First-principles data

Formula, Symmetry, Method, ΔHf [eV/atom]
Ba₃WO₆ (tribarium tungstate), Fm-3m, r²SCAN, -2.84